Computed values

Compound	Space group	System	Theory	Remark	Isotropic hyperfine constant a(²⁹Si) [MHz]	b(²⁹Si) (A∥ = a + 2b) [MHz]
HfSiO4	I41/amd	Cu on Hf's site, charge 0, spin 3/2, about Cs symmetry, nucleus: Si with 4 O at 1.57 to 1.67 Å, 3.49 Å from the atom with the most spin	r²SCAN on HSE06 geometries	a lower, rearranged state exists; the ground state is unsure; the isotropic part lacks core polarization	9.70	-0.14